{"compound": "AlCl3 on alpha-cristobalite SiO2(101) bearing 4.9 surface Cl per nm²", "system": "0.61 intact molecules per nm²", "method": "CCSD(T)-corrected RPA+rSE//r2SCAN+rVV10", "remark": "not checked against measurements; counts from the monomer, though the vapour can be largely dimers", "adsorption energy E_ads (negative = exothermic) [eV]": -0.58}
{"compound": "tBuOH adsorbed on bare monoclinic HfO2(-111)", "system": "0.76 intact molecules per nm²", "method": "ωB97M-V//r2SCAN+rVV10", "remark": "at best metastable, as a reacted form is lower in r2SCAN+rVV10", "adsorption energy E_ads (negative = exothermic) [eV]": -1.74}
{"compound": "AlMe3 adsorbed on bare α-Al2O3(1-102)", "system": "coverage 0.82 per nm², intact", "method": "HSE06-D3//r2SCAN+rVV10", "remark": "not checked against measurements; counts from the monomer, though the vapour can be largely dimers", "adsorption energy E_ads (negative = exothermic) [eV]": -2.78}
{"compound": "XeF2 at the β-Si3N4(0001) surface with F and NH densities of 6.0 and 6.0 per nm²", "system": "0.67 intact molecules per nm²", "method": "r2SCAN+rVV10", "remark": "not checked against measurements; at best metastable, as a reacted form is lower in r2SCAN+rVV10", "adsorption energy E_ads (negative = exothermic) [eV]": -0.46}
{"compound": "RuCp2 adsorbed on Si(100)-(2×1), with one OH and one H on each dimer, and every OH on the same side of the row", "system": "0.85 intact molecules per nm²", "method": "HSE06-D3//r2SCAN+rVV10", "remark": "not checked against measurements", "adsorption energy E_ads (negative = exothermic) [eV]": -0.85}
{"compound": "Hf(NEtMe)4 adsorbed on hydroxylated monoclinic ZrO2(-111), with 4.5 bridging OH per nm²", "system": "0.75 intact molecules per nm²", "method": "RPBE-D3//r2SCAN+rVV10", "remark": "not checked against measurements; at best metastable, as a reacted form is lower in r2SCAN+rVV10; a bond of the surface opens", "adsorption energy E_ads (negative = exothermic) [eV]": -1.72}
{"compound": "hexafluoroacetylacetone (enol) adsorbed on bare Ge(100), with buckled dimers (p(2×2))", "system": "0.78 intact molecules per nm²", "method": "HSE06-D3//r2SCAN+rVV10", "remark": "the same calculation in r2SCAN+rVV10 missed its lab check", "adsorption energy E_ads (negative = exothermic) [eV]": -1.82}
{"compound": "NH3 adsorbed on the hydroxylated anatase TiO2 (001) surface (4.7 terminal OH nm⁻²)", "system": "0.78 intact molecules per nm²", "method": "HSE06-D3//r2SCAN+rVV10", "remark": "not checked against measurements; the real surface's reconstruction is left out; at best metastable, as a reacted form is lower in r2SCAN+rVV10", "adsorption energy E_ads (negative = exothermic) [eV]": -0.84}
{"compound": "CH3CHCH2/Mo(110)", "method": "r2SCAN+rVV10//rev-vdW-DF2", "remark": "the same calculation in rev-vdW-DF2 missed its lab check", "E_ads (negative if bound) [eV]": -1.98, "formation energy (reference species: CH4(g), H2(g)) [eV]": 1.19}
{"compound": "CHF3 adsorbed on Ir(111), with a quarter layer of O in fcc hollows (2×2)", "system": "coverage 0.98 per nm², intact", "method": "vdW-DF2", "remark": "not checked against measurements", "adsorption energy E_ads (negative = exothermic) [eV]": -0.26}
{"compound": "CH3C(CH2)CH3 adsorbed on the N termination of epsilon-TaN(10-11)", "method": "RPBE//rev-vdW-DF2", "remark": "the same calculation in rev-vdW-DF2 missed its lab check", "E_ads (negative if bound) [eV]": -0.57, "formation energy (reference species: CH4(g), H2(g)) [eV]": 3.11}